According to r2SCAN, a selenium dopant on a phosphorus site (Se_P) (site 3 of 6) in Ga3AlP3As [Pmm2] (substituted fraction x = 1/12) has a unit-cell parameter a of 3.911 Å, a lattice parameter b of 3.906 Å, a c-axis lattice parameter of 22.08 Å, an average of the 4 shortest interatomic distances from the doping site of 2.545 Å and a ΔV_atom/V_atom of 0.872 %. At the PBEsol level, Ni6InGa [P4/mmm] shows a near-Fermi-level density of states (DOS, window half-width ≈ 0.4 eV) of 1.057 states/eV per atom, a spin polarisation near the Fermi level of -26.94 % and a maximum spin magnetic moment on a single atom of 0.344 μB.